With r2SCAN, we obtain for ScFeGe2 [Pbam] an occupation n_4p per Ge atom of 3.0 and an occupied Ge 4p band center relative to the Fermi level of -3.44 eV.

With r2SCAN, we obtain for Cu2HfTe2Se [C2/m] an occupation n_3d per Cu atom of 9.8, a band center ε_3d − E_VBM of occupied Cu states of -2.93 eV, an occupation n_5d per Hf atom of 2.9, an occupation n_5s per Te atom of 1.8, a band center ε_5s − E_VBM of occupied Te states of -11.91 eV and an occupation n_5p per Te atom of 4.5.

Calculations on WPaBa2O6 [Fm-3m, no. 225] with r2SCAN+U yield an occupation n_5d per W atom of 3.9, a band center ε_5d − E_VBM of occupied W states of -3.28 eV, an occupation n_2p per O atom of 4.9 and a band center ε_2p − E_VBM of occupied O states of -4.53 eV.

With r2SCAN+U, we obtain for WNiSrBaO6 [F-43m, no. 216] an occupation n_5p per Ba atom of 5.9, a band center ε_5p − E_VBM of occupied Ba states of -10.06 eV, an occupation n_3d per Ni atom of 8.2, a band center ε_3d − E_VBM of occupied Ni states of -2.32 eV, an occupation n_5d per W atom of 3.0 and a band center ε_5d − E_VBM of occupied W states of -4.08 eV.

Calculations on Sn4IrRh3La2 [P-4m2, no. 115] with r2SCAN yield an occupation n_5d per La atom of 2.0, an occupied La 5d band center relative to the Fermi level of -2.39 eV, an occupation n_4f per La atom of 0.2, an occupied La 4f band center relative to the Fermi level of -1.68 eV, an occupation n_4d per Rh atom of 8.5 and an occupied Rh 4d band center relative to the Fermi level of -2.42 eV.

With r2SCAN, we obtain for Ga6FeLa2 [Fm-3m, no. 225] an occupation n_4s per Ga atom of 1.1, an occupied Ga 4s band center relative to the Fermi level of -6.20 eV, an occupation n_4p per Ga atom of 2.0 and an occupied Ga 4p band center relative to the Fermi level of -2.95 eV.

With r2SCAN, we obtain for AcAl2AmO6 [P42/ncm] an occupation n_6d per Am atom of 1.0, a band center ε_6d − E_VBM of occupied Am states of -4.33 eV, an occupation n_5f per Am atom of 6.3, a band center ε_5f − E_VBM of occupied Am states of -1.09 eV, an occupation n_2p per O atom of 4.9 and a band center ε_2p − E_VBM of occupied O states of -3.85 eV.

Calculations on ScNiGaN [P4/nmm] with r2SCAN yield an occupation n_3d per Sc atom of 1.5, an occupied Sc 3d band center relative to the Fermi level of -3.77 eV, an occupation n_3d per Ni atom of 8.9, an occupied Ni 3d band center relative to the Fermi level of -1.88 eV, an occupation n_4s per Ga atom of 1.2 and an occupied Ga 4s band center relative to the Fermi level of -7.14 eV.

Calculations on Mg2ScLa3 [P4/mmm, no. 123] with r2SCAN yield an occupation n_5d per La atom of 2.7, an occupied La 5d band center relative to the Fermi level of -1.10 eV, an occupation n_4f per La atom of 0.1, an occupied La 4f band center relative to the Fermi level of -0.62 eV, an occupation n_3d per Sc atom of 1.5 and an occupied Sc 3d band center relative to the Fermi level of -0.84 eV.

Calculations on Pd2Ni7Fe3 [C2/m, no. 12] with r2SCAN yield an occupation n_3d per Fe atom of 6.6, an occupied Fe 3d band center relative to the Fermi level of -3.33 eV, an occupation n_3d per Ni atom of 8.8, an occupied Ni 3d band center relative to the Fermi level of -2.12 eV, an occupation n_4d per Pd atom of 9.3 and an occupied Pd 4d band center relative to the Fermi level of -3.81 eV.

Calculations on UKRb2Se4 [P2/m, no. 10] with r2SCAN+rVV10 yield an occupation n_4p per Rb atom of 6.0, a band center ε_4p − E_VBM of occupied Rb states of -10.75 eV, an occupation n_3p per K atom of 6.0, a band center ε_3p − E_VBM of occupied K states of -12.79 eV, an occupation n_6d per U atom of 2.6 and an occupation n_5f per U atom of 2.8.

With r2SCAN, we obtain for hexagonal Pd2Ge [P-62m] an occupation n_4d per Pd atom of 9.3, an occupied Pd 4d band center relative to the Fermi level of -3.28 eV, an occupation n_4s per Ge atom of 1.4, an occupied Ge 4s band center relative to the Fermi level of -9.35 eV, an occupation n_4p per Ge atom of 2.7 and an occupied Ge 4p band center relative to the Fermi level of -4.17 eV.

With r2SCAN, we obtain for Rh3Ti2Ge [Cmmm, no. 65] an occupation n_3d per Ti atom of 2.7, an occupied Ti 3d band center relative to the Fermi level of -2.82 eV, an occupation n_4d per Rh atom of 8.3, an occupied Rh 4d band center relative to the Fermi level of -3.40 eV, an occupation n_4s per Ge atom of 1.4 and an occupied Ge 4s band center relative to the Fermi level of -9.64 eV.

With r2SCAN, we obtain for Zn2Ca2Sr [Cmmm, no. 65] an occupation n_3d per Zn atom of 10 and an occupied Zn 3d band center relative to the Fermi level of -7.34 eV.

Calculations on Ga2Ni3Tm [P6/mmm, no. 191] with r2SCAN yield an occupation n_4p per Ga atom of 2.5 and an occupied Ga 4p band center relative to the Fermi level of -3.85 eV.

With r2SCAN, we obtain for CuZrP [P-6m2, no. 187] an occupation n_4d per Zr atom of 3.3, an occupied Zr 4d band center relative to the Fermi level of -3.03 eV, an occupation n_3d per Cu atom of 9.5, an occupied Cu 3d band center relative to the Fermi level of -4.76 eV, an occupation n_3p per P atom of 3.9 and an occupied P 3p band center relative to the Fermi level of -5.19 eV.

Calculations on CH6O8P2Pu [P21/c, no. 14] with r2SCAN+rVV10 yield an occupation n_2p per C atom of 3.6, a band center ε_2p − E_VBM of occupied C states of -4.29 eV, an occupation n_3p per P atom of 1.2, a band center ε_3p − E_VBM of occupied P states of -5.24 eV, an occupation n_2p per O atom of 4.9 and a band center ε_2p − E_VBM of occupied O states of -3.26 eV.

Calculations on YLa3N4 [Pm-3m, no. 221] with r2SCAN yield an occupation n_5d per La atom of 1.5, a band center ε_5d − E_VBM of occupied La states of -1.91 eV, an occupation n_4f per La atom of 0.2, a band center ε_4f − E_VBM of occupied La states of -1.39 eV, an occupation n_4d per Y atom of 1.4 and a band center ε_4d − E_VBM of occupied Y states of -1.84 eV.

With r2SCAN+U, we obtain for Cr4Ga2O9 [P-3c1, no. 165] an occupation n_2p per O atom of 5.0 and a band center ε_2p − E_VBM of occupied O states of -3.71 eV.

Calculations on In2Pd4YSr [P-6m2, no. 187] with r2SCAN yield an occupation n_4d per Y atom of 1.9, an occupied Y 4d band center relative to the Fermi level of -2.64 eV, an occupation n_4d per Pd atom of 9.4, an occupied Pd 4d band center relative to the Fermi level of -3.04 eV, an occupation n_5s per In atom of 1.3 and an occupied In 5s band center relative to the Fermi level of -5.91 eV.

With r2SCAN, we obtain for Ca3Ga3NbSi2O14 [P321] an occupation n_3p per Si atom of 0.9, a band center ε_3p − E_VBM of occupied Si states of -3.50 eV, an occupation n_2p per O atom of 5.1 and a band center ε_2p − E_VBM of occupied O states of -1.95 eV.

With r2SCAN, we obtain for Ti5Si2Bi [I4/mcm, no. 140] an occupation n_3d per Ti atom of 3.0, an occupied Ti 3d band center relative to the Fermi level of -1.33 eV, an occupation n_3p per Si atom of 3.1, an occupied Si 3p band center relative to the Fermi level of -3.15 eV, an occupation n_6s per Bi atom of 1.6 and an occupied Bi 6s band center relative to the Fermi level of -11.90 eV.

Calculations on Rb3NaPbO4 [P21/c] with r2SCAN yield an occupation n_4p per Rb atom of 5.9, a band center ε_4p − E_VBM of occupied Rb states of -9.59 eV, an occupation n_6s per Pb atom of 1.2, a band center ε_6s − E_VBM of occupied Pb states of -7.03 eV, an occupation n_6p per Pb atom of 1.1 and a band center ε_6p − E_VBM of occupied Pb states of -1.85 eV.

With r2SCAN, we obtain for VTaO5 [Pnma, no. 62] an occupation n_5d per Ta atom of 2.2, a band center ε_5d − E_VBM of occupied Ta states of -3.75 eV, an occupation n_3d per V atom of 2.9, a band center ε_3d − E_VBM of occupied V states of -3.38 eV, an occupation n_2p per O atom of 4.8 and a band center ε_2p − E_VBM of occupied O states of -2.36 eV.

Calculations on InZn2AuLa [I-4m2, no. 119] with r2SCAN yield an occupation n_3d per Zn atom of 9.9, an occupied Zn 3d band center relative to the Fermi level of -7.38 eV, an occupation n_5s per In atom of 1.4, an occupied In 5s band center relative to the Fermi level of -5.68 eV, an occupation n_5p per In atom of 2.8 and an occupied In 5p band center relative to the Fermi level of -2.64 eV.

With r2SCAN, we obtain for Lu2Zr2O7 [C2/m] an occupation n_2p per O atom of 4.9 and a band center ε_2p − E_VBM of occupied O states of -1.73 eV.

With r2SCAN, we obtain for Ni2Ag3O4 [P63/mmc, no. 194] an occupation n_4d per Ag atom of 9.8, an occupied Ag 4d band center relative to the Fermi level of -4.16 eV, an occupation n_3d per Ni atom of 8.1, an occupied Ni 3d band center relative to the Fermi level of -2.74 eV, an occupation n_2p per O atom of 5.0 and an occupied O 2p band center relative to the Fermi level of -4.48 eV.

Calculations on UFeGa5 [P4/mmm] with r2SCAN yield an occupation n_4s per Ga atom of 1.0, an occupied Ga 4s band center relative to the Fermi level of -6.28 eV, an occupation n_4p per Ga atom of 1.9 and an occupied Ga 4p band center relative to the Fermi level of -3.29 eV.

With r2SCAN, we obtain for ZnCo2Nb [Fm-3m, no. 225] an occupation n_4d per Nb atom of 4.6, an occupied Nb 4d band center relative to the Fermi level of -3.01 eV, an occupation n_3d per Co atom of 7.8, an occupied Co 3d band center relative to the Fermi level of -2.52 eV, an occupation n_3d per Zn atom of 9.9 and an occupied Zn 3d band center relative to the Fermi level of -7.38 eV.

With r2SCAN+rVV10, we obtain for Ga2PbI6 [R3, no. 146] an occupation n_6s per Pb atom of 2.0, a band center ε_6s − E_VBM of occupied Pb states of -7.42 eV, an occupation n_6p per Pb atom of 1.6, an occupation n_4s per Ga atom of 1.1, a band center ε_4s − E_VBM of occupied Ga states of -6.49 eV and an occupation n_4p per Ga atom of 1.8.

With r2SCAN+U, we obtain for CrIn2BaF8 [P-1, no. 2] an occupation n_3d per Cr atom of 4.3, a band center ε_3d − E_VBM of occupied Cr states of -0.96 eV, an occupation n_2p per F atom of 5.6 and a band center ε_2p − E_VBM of occupied F states of -4.51 eV.

With r2SCAN, we obtain for LaYRuPd [F-43m] an occupation n_5d per La atom of 2.2, an occupied La 5d band center relative to the Fermi level of -2.25 eV, an occupation n_4f per La atom of 0.2, an occupied La 4f band center relative to the Fermi level of -1.63 eV, an occupation n_4d per Y atom of 1.9 and an occupied Y 4d band center relative to the Fermi level of -1.98 eV.